{"formula": "HRhS2", "sg": "Pmn21, orthorhombic", "case": "2D sheet, 1 layer thick", "xc": "TPSS", "ionization potential [eV]": 5.48}
{"formula": "Mg3PdGa2Al3", "sg": "P31m", "case": "neutral Al vacancy, 27-atom cell, from the pure elements", "xc": "rMS-RPBEl", "remark": "doubtful: it includes the strain energy of another functional's geometry", "energy of formation [eV]": 1.53}